[LAK on r2SCAN geometries] amorphous indium gallium zinc oxide with an atomic ratio of In:Ga:Zn = 3:2:1, In atom (bonded to 5 O; 3.79 Å from the defect) at an O vacancy (charge +2; the missing O was bonded to 2 In and 1 Ga; nearest metals Ga at 2.1 Å, In at 2.4 Å, In at 2.4 Å, In at 3.5 Å and Ga at 3.7 Å) (remark: such values missed their lab check, which had only other elements; a learned potential made the glass): ¹¹⁵In quadrupole coupling C_Q (eQV_zz/h) = 259 MHz
[DD-RSH-CAM] Si2CN4 (space group Aea2), Fe_C: Fe–N nearest-neighbour bond length for charge -1 = 1.74 angstrom, off-center distance of the Fe dopant, charge state -1 = 0.91 angstrom, Fe–N nearest-neighbour bond length for charge -3 = 1.80 angstrom, off-center distance of the Fe dopant, charge state -3 = 1.03 angstrom, Fe–N nearest-neighbour bond length for charge -4 = 1.88 angstrom, off-center distance of the Fe dopant, charge state -4 = 1.09 angstrom
[harmonic transition-state theory on rev-vdW-DF2] surface reaction Al(CH3)3(ads) → Al(CH3)2(ads) + CH3(ads) on (CH3)3CN-covered Mo(110) (2.9 (CH3)3CN per nm²), A = 1.75 nm² (remark: this method missed its lab check on clean surfaces' barriers; any barrier to entering the layer is left out; may be too fast, as any rise to the separated fragments isn't counted): log₁₀ of the reaction probability per gas-surface collision at 300 °C, without blocking by the layer = -2.4
[r2SCAN+rVV10//rev-vdW-DF2] reaction 3/2 [RhCl(CO)2]2(g) + 8 SiH2I2(g) → Rh3Si4(s) + 4 SiI4(g) + 6 CO(g) + 13/2 H2(g) + 3 HCl(g) (remark: this method missed its lab check, putting depositions too far uphill): ΔE_el for the reaction = -0.24 eV, ΔG at 200 °C with each gas at 1 bar = -6.02 eV, ΔG at 300 °C with each gas at 1 bar = -7.10 eV, ΔG at 400 °C with each gas at 1 bar = -8.18 eV
[HSE06] zinc-blende SiGe (space group F-43m), Mn_Si, an ordered alloy, charge +1, spin 1, about Td symmetry, nucleus: Ge with 3 Si at 2.39 Å and 1 Mn at 2.51 Å, 2.51 Å from the atom with the most spin, mean of 4 alike (remark: may be spin-contaminated; the isotropic part lacks core polarization): ⁷³Ge Fermi contact hyperfine interaction = 17.9 MHz, ⁷³Ge axial hyperfine parameter b (defined by A∥ = a + 2b) = 6.51 MHz
[r2SCAN ΔSCF on r2SCAN+rVV10 geometries] clean Co(0001), C atom (in C6H18N3Ti; bonded to 3 H and N; one of 6 alike) of the adsorbed product of the step Ti(NMe2)4 → Ti(NMe2)3* + NMe2*, adsorbed at a surface density of 1.19 × 10¹⁴ per cm² (remark: not checked against measurements; the product may have lower forms): initial-state part of the C 1s shift (relative to C bonded to 3 H and N in gaseous Ti(NMe2)4, a mean over 8 such atoms, after adding the adsorbate-free surface's work function) = 1.68 eV
[B3LYP-D4/C-PCM with no outer waters] aqueous [Sn(C2O4)2(H2O)2], octahedral, singlet, ligand bound by 4 carboxyl O; ligand, in any protonation state: oxalate: smallest bond length r(Sn–O) to a ligand carboxyl group = 2.055 angstrom, largest distance from Sn to a coordinated carboxyl O atom = 2.070 angstrom, length of the Sn–O(aqua) bond = 2.149 angstrom
[HISS] interfacial Al dangling bond backed by three N, with O added, in Si3N4 on the polar faces of Al0.25Ga0.75N, 0.7 Å inside Al0.25Ga0.75N from interface 1, where its (0001) metal face meets Si3N4 (remark: one site in one model; shallow levels aren't counted; a lower structure may be missing; the passivant also bonds to other atoms; the defect moves or rebonds away from this site): charge state stable throughout the band gap of Al0.25Ga0.75N = -1 e
[r2SCAN+rVV10] Cl/Ge(001)-(2×1), Cl-covered everywhere but the reaction site, reaction CH3* + H* → CH4(g) (recombinative desorption) at the two atoms of one dimer (Ge-CH3 and Ge-H), surface supercell of 2.56 nm²: ZPE correction to E_a (initial state of the path as reference) = -0.11 eV, difference in zero-point energy between the separated products and the reactant state (products minus reactant) = 0.01 eV
[r²SCAN] Pt2Si (space group I4/mmm), free-standing 0.33 nm thick (101) film, 3 atomic layers, both faces Pt-terminated and cut 0.82 Å above the next Si layer, 300 K, current along [010] (remark: not checked against measurements): ballistic-limit G/W (chemical potential shift Δμ = -0.2 eV) = 4.65 G₀/nm, ballistic-limit G/W (chemical potential shift Δμ = -0.1 eV) = 4.54 G₀/nm, ballistic-limit G/W (chemical potential shift Δμ = +0.1 eV) = 3.05 G₀/nm, ballistic-limit G/W (chemical potential shift Δμ = +0.2 eV) = 2.42 G₀/nm
[G0W0@ωB97X-D3(BJ)//ωB97X-D3(BJ)] gaseous Co(acac)(C2H4), name: (acetylacetonato)(ethylene)cobalt (remark: not checked against measurements): binding energy of occupied level 7 counted down from the HOMO, degenerate levels counted once = 9.2 eV, binding energy of occupied level 8 counted down from the HOMO, degenerate levels counted once = 9.4 eV, binding energy of occupied level 9 counted down from the HOMO, degenerate levels counted once = 9.8 eV, binding energy of occupied level 10 counted down from the HOMO, degenerate levels counted once = 10.0 eV, binding energy of occupied level 11 counted down from the HOMO, degenerate levels counted once = 10.2 eV, binding energy of occupied level 12 counted down from the HOMO, degenerate levels counted once = 10.3 eV
[r2SCAN+rVV10 on r2SCAN geometries] an extra Mo atom in hydrogenated amorphous silicon carbonitride (SiCN:H) with 21% H, charge +4, Fermi level at mid-gap, mean over cells' lowest sites (remark: not checked against measurements; the glass is a bond-switching model; the guest binds to a flaw of the glass in some cells; the glass settled further in some cells): E_sol vs. bulk Mo = 6.99 eV, formation energy with μ_Mo set to the energy of an isolated Mo atom = 1.00 eV
[r2SCAN + harmonic transition-state theory] a Ga dangling bond (backed by three As) near the interface of HfO2 on GaAs(110), 1.0 Å into the GaAs from interface 2, the lower (110) face of GaAs against HfO2, total charge 0, reaction: Ga• + H2O → Ga-OH + H (remark: one path at one site in one model; the released atom ends up bonded, not free; only H's modes are counted; no tunnelling; not checked against measurements): factor by which the reverse reaction is faster with hydrogen than with deuterium at 125 °C = 2.3, factor by which the reverse reaction is faster with hydrogen than with deuterium at 400 °C = 1.8
[PBEsol ΔSCF on r2SCAN+rVV10 geometries] hydroxylated (010) surface of β-Ga2O3 with OH densities of 5.8 nm⁻² (terminal) and 5.8 nm⁻² (bridging), surface O atom (bonded to 2 Ga, and to Ti of the adsorbate; 1.8 Å below the adsorbate-free surface's top heavy atom) beside the adsorbed product of the step O-H* + Ti(OiPr)4 → O-Ti(OiPr)3* + iPrOH, adsorbed at a surface density of 0.73 × 10¹⁴ per cm² (remark: its lab check passed, but had no case like this; the product may have lower forms): O 1s binding energy (referenced to the vacuum level of the adsorbate-free surface, calibrated to one measured line) = 535.68 eV, O 1s binding energy shift relative to the substrate peak = -0.10 eV
[r²SCAN] ZrB2 (space group P6/mmm), brittle cleavage parallel to the (11-20) crystallographic plane, structure type AlB2, layer spacing d = 1.58 Å at the cleavage plane, two Zr–B-terminated surfaces: decohesion energy without relaxation at a separation of 0.15 Å beyond the equilibrium interplanar spacing = 0.239 J m⁻², decohesion energy without relaxation at a separation of 0.3 Å beyond the equilibrium interplanar spacing = 0.820 J m⁻², decohesion energy without relaxation at a separation of 0.45 Å beyond the equilibrium interplanar spacing = 1.581 J m⁻², decohesion energy without relaxation at a separation of 0.6 Å beyond the equilibrium interplanar spacing = 2.415 J m⁻², decohesion energy without relaxation at a separation of 0.8 Å beyond the equilibrium interplanar spacing = 3.519 J m⁻², decohesion energy without relaxation at a separation of 1.05 Å beyond the equilibrium interplanar spacing = 4.754 J m⁻²
[ωB97M-V/SMD//B3LYP-D4] F⁻-induced Si–Ge bond scission in the SiGe model cluster Si(GeH3)(OH)2-GeH3 in water, plus 6 explicit H2O, etchant conc. 1 M, proceeding associatively (remark: this method missed its lab check): ΔG of the product complex vs. separated reactants (25 °C) = -74.9 kJ mol⁻¹